With RPBE, we obtain for an ordered substitutional alloy with Sn occupying 1/8 of the Si sites in Si (#227) (neutral Si7Sn cell of symmetry P-43m) a lattice constant a_avg expressed for the parent unit cell of 5.645 Å.
Calculations on an ordered substitutional alloy with S occupying 1/8 of the N sites in AlN (#186) (wurtzite structure, neutral Al8N7S cell of symmetry P3m1) with r²SCAN yield a lattice constant a_avg expressed for the parent unit cell of 3.183 Å, an average lattice parameter c referred to the host unit cell of 5.165 Å and a (V_alloy − V_host) per S atom of 15.1 Å3.